Calculated properties

wurtzite-derived Mg2SbN3 in Cmc21 / r²SCAN+rVV10, at 0 K, by one route / spontaneous polarization P$_{s}$ 122.1 μC cm⁻²
CsPoF$_{5}$ in P4mm, tetragonal / r²SCAN / net spin moment 0.00 μB per atom
AcAuPb in P6$_{3}$mc, hexagonal / r²SCAN / calculated density 11.79 g/cc / cohesion energy 4.06 eV/atom / DOS at E$_{F}$ 0.112 per eV per atom
MoTcP$_{2}$ in P-6m2, hexagonal / r²SCAN / computed band gap 0.00 eV
CsTh2Te6 in Amm2 / r²SCAN+rVV10, from the optical spectrum / intraband plasma frequency 3.69 eV
GeHSeF in P2$_{1}$, monoclinic, start: r²SCAN / GW (G₀W₀@r²SCAN) / computed band gap 1.99 eV
CaRhIr in Imma, orthorhombic / GGA-PBEsol / minimum eigenvalue of the electron-phonon resistivity tensor ρ$_{e}$-ph at 300 K 70.24 micro-ohm cm / electrical resistivity anisotropy ratio (max/min) 1.36 / resistivity due to phonon scattering at 77 K, calculated with Ziman's formula 17.63 micro-ohm cm / phonon-limited (1/ρ)(dρ/dT) at T = 300 K 0.34 % per K / Drude scattering time τ at 300 K 3.5 fs / PBEsol plasma energy 4.08 eV
Na$_{2}$PdCl$_{4}$ (sodium tetrachloropalladate(II)) in P4/mmm, tetragonal / r²SCAN, of the electrons alone, at long wavelengths / refractive index 1.714 / optical birefringence 0.180
LiBaYO$_{3}$ in Cmcm, orthorhombic / r²SCAN+rVV10 / net spin moment 0.00 μB per atom
IrSbAs in P2$_{1}$/c, monoclinic / r²SCAN / static dielectric constant ε$_{0}$ 29.6
Tl$_{3}$V$_{5}$O$_{14}$ in P31m, trigonal / r²SCAN / formation energy -2.21 eV/atom
Rb$_{3}$Au$_{3}$P$_{2}$ in R-3m, rhombohedral / GGA-PBEsol / formation energy -0.46 eV/atom
Ba$_{2}$CuO$_{2}$Br in R-3m, rhombohedral / optB86b-vdW / formation energy -2.18 eV/atom
KNaBe$_{2}$F$_{6}$ in C2/c, monoclinic / r²SCAN, of the electrons alone, at long wavelengths / optical birefringence 0.007 / refractive index 1.366
KNa2(IO3)3 in P3c1 / r²SCAN / volume per atom 16.6 Å³ per atom
SrLaBr$_{5}$ in P2$_{1}$/c, monoclinic, temperature: 300 / Boltzmann equation in PET-MAD, on a structure that the potential relaxed and DFT didn't / direction-averaged lattice thermal conductivity at 300 K from the phonon BTE with a machine-learning interatomic potential 0.60 W/m·K / lattice contribution to the thermal conductivity at 300 K, maximum over all directions (Boltzmann transport, machine-learnt potential) 0.66 W/m·K / lattice thermal conductivity along the least conductive direction at 300 K (BTE, machine-learned potential) 0.56 W/m·K / lattice thermal conductivity anisotropy ratio κ$_{max}$/κ$_{min}$ at 300 K (BTE, machine-learned potential) 1.19 / isotropic average of κ$_{l}$ at 300 K in the absence of isotopic disorder (MLFF-based Boltzmann transport calculation) 0.60 W/m·K / average phonon broadening relative to mode frequency at 300 K from the BTE with a machine-learning force field 4.8 %
Th3ScPb3Bi in Cm / GGA-PBEsol / calculated density 10.46 g/cc / DOS at E$_{F}$ 0.34 per eV per atom
BaPb$_{2}$Cl$_{6}$ in P321, trigonal / HSE / computed smallest direct band-gap energy E$_{g}$,dir 4.30 eV
PbCrSe$_{2}$ in Cmcm, orthorhombic / r²SCAN / conduction-band density of states effective mass 0.54 m₀ / effective electron mass m$_{n}$* in the direction of lowest mass 0.32 m₀ / heaviest principal electron mass 1.40 m₀ / interband spacing to the next-higher band at the electron band edge 0.36 eV / density of states effective mass of holes m$_{dh}$ 1.77 m₀ / effective hole mass m$_{h}$* along the direction of smallest mass 0.49 m₀
Ca$_{2}$SnI$_{6}$ in R-3, rhombohedral / r²SCAN+rVV10 / computed band gap 3.35 eV
beta-ZrNiH in Cmcm, orthorhombic / r²SCAN / computed band gap 0.00 eV
Li$_{2}$S$_{2}$ (dilithium disulfide) in P6$_{3}$/mmc, hexagonal / r²SCAN+rVV10 / formation energy -1.08 eV/atom
Zn$_{2}$(Se$_{2}$O$_{4}$)(SeO$_{3}$) in Cm, monoclinic / HSE / computed smallest direct band-gap energy E$_{g}$,dir 3.75 eV
Y$_{2}$RhH$_{2}$ in I4/mmm, tetragonal / phonons alone in r²SCAN, at 300 K / r2SCAN electron mean free path at 300 K 14.1 nm